Simulation summary

crystal	theory	remark	energy of substitutional Re relative to the lowest-energy Re configuration there [eV]	energy of the Re–vacancy complex on Ru sites above the most stable Re configuration there [eV]
Re diffusion in bulk Ru	DFT (r2SCAN)	this method missed its lab check	0.00	2.83